Simulation summary

crystal & space group & case & theory & remark & isotropic hyperfine parameter a for zirconium-91 [MHz] \\
\hline
monoclinic zirconium dioxide & P2$_1$/c & complex of germanium substituting for zirconium and germanium substituting for zirconium, charge +1, spin 1/2, about Ci symmetry, nucleus: Zr with 7 O at 2.02 to 2.72 Å, 2.72 Å from the atom with the most spin, mean of 2 alike & DD-PBE0 on HSE06 geometries & the isotropic part is numerically unsure by about 3 MHz; the isotropic part lacks core polarization & 1.09 \\
HZO & Pc & complex of the oxygen vacancy and tungsten substituting for hafnium, polar orthorhombic phase, Hf and Zr in alternate (001) planes, charge 0, spin 1, on the O site with 2 Hf and 2 Zr at a mean 2.19 Å, about C1 symmetry, nucleus: Zr with 6 O at 2.04 to 2.36 Å, 3.3 Å from the atom with the most spin & DD-PBE0 on HSE06 geometries & hardly checked against measurements for such a metal; the isotropic part is numerically unsure by about 3 MHz; the isotropic part lacks core polarization & 6.45 \\